dried amorphous SiO2 surface exposing strained Si sites (free OH density 1.4 nm⁻²), MoCl5 adsorbed on a full inhibitor layer of aniline (bound by aniline → C6H6N* + H*; 1.4 per nm²), less one molecule per cell,, 1.45 nm² supercell by r2SCAN+rVV10 (remark: one patch of a glass that a learned potential made; the slab has a lower form) -> d(Cl_ads–H_surf), shortest 2.30 Å, d(Cl_ads–Si_surf), shortest 2.24 Å, elevation of the precursor's Mo above the highest non-hydrogen atom of the undisturbed layer 0.5 Å, Bader charge of the adsorbate -0.61 e